Calculated properties

- amorphous InGaZnO4 of low density (5.24 g/cm³), O atom (neighbours Ga at 1.87 Å (which has 4 O), Zn at 1.97 Å (3 O), In at 2.17 Å (5 O), Zn at 2.34 Å (3 O); 2.69 Å from the defect) at interstitial H (charge -1; as H on metal; nearest metals Zn at 1.6 Å, Zn at 1.8 Å, Zn at 3.3 Å, Ga at 3.4 Å and Ga at 3.7 Å): r2SCAN ΔSCF (remark: not checked against measurements; a learned potential made the glass; usually not the lowest form at this charge; without the cell's charged background, about 0.2 eV higher per unit of positive charge) O 1s XPS binding energy shift vs. the mean over O atoms in the defect-free film -0.41 eV